Computed values

Q: What does r2SCAN on HSE06 geometries give for a Pt–H defect pair (Pt$_{\mathrm{Si}}$–H$_{\mathrm{i}}$) in diamond cubic Si (Fd$\bar{3}$m) (charge 0, spin 1/2, about Cs symmetry, nucleus: Si with 4 Si at 2.35 to 2.36 Å, 5.94 Å from the atom with the most spin, mean of 2 alike) (remark: the isotropic part lacks core polarization)?
A: The ²⁹Si isotropic hyperfine coupling constant is -24.6 MHz and the anisotropic ²⁹Si hyperfine constant b (A∥ = a + 2b) is -4.44 MHz.

Q: What does r2SCAN on HSE06 geometries give for a Si interstitial (Si$_{\mathrm{i}}$) in 3C-SiC (F$\bar{4}$3m) (3C polytype, charge +1, spin 1/2, about Cs symmetry, nucleus: Si with 4 C at 1.85 to 1.97 Å and 1 Si at 2.48 Å, 2.48 Å from the atom with the most spin, mean of 2 alike) (remark: this charge is never the stable one; the state is in doubt; the isotropic part lacks core polarization)?
A: The ²⁹Si isotropic hyperfine coupling constant is -23.8 MHz and the anisotropic ²⁹Si hyperfine constant b (A∥ = a + 2b) is 0.72 MHz.

Task: estimate the PBEsol on HSE06 geometries result for a Ge–O defect pair (Ge$_{\mathrm{Si}}$–O$_{\mathrm{i}}$) in low quartz (SiO$_{2}$) (charge +1, spin 1/2, about C1 symmetry, nucleus: Si with 4 O at 1.57 to 1.76 Å, 2.47 Å from the atom with the most spin) (remark: the isotropic part lacks core polarization).
Answer: ²⁹Si isotropic hyperfine coupling constant 8.55 MHz and anisotropic ²⁹Si hyperfine constant b (A∥ = a + 2b) -1.05 MHz

Q: What does r2SCAN on HSE06 geometries give for a Mg–O defect pair (MgSi–ON) in β-Si$_{3}$N$_{4}$ (charge +1, spin 1, on the N site with 3 Si at a mean 1.74 Å, about C1 symmetry, nucleus: Si with 4 N at 1.71 to 1.74 Å, 4.12 Å from the atom with the most spin) (remark: the isotropic part lacks core polarization)?
A: The ²⁹Si isotropic hyperfine coupling constant is 10.1 MHz and the anisotropic ²⁹Si hyperfine constant b (A∥ = a + 2b) is 0.18 MHz.